Simulation summary

According to PBEsol, CsKS (space group R-3m) has a formation enthalpy of -1.07 eV per atom. At the PET-MAD-S 1.6 (machine-learned potential) level, HfSn3S6Se2 (space group R-3m) shows a lowest zone-centre optic mode frequency (negative when imaginary) of 55.01 cm^-1, a directionally averaged lattice thermal conductivity κL at 300 K of 4.828 W m⁻¹ K⁻¹, a phonon thermal conductivity κph in the plane normal to c at 300 K of 4.161 W m⁻¹ K⁻¹, a lattice thermal conductivity κL along c at 300 K of 6.162 W m⁻¹ K⁻¹ and a direction-averaged lattice contribution to the thermal conductivity at 300 K with every element isotopically pure of 4.888 W m⁻¹ K⁻¹.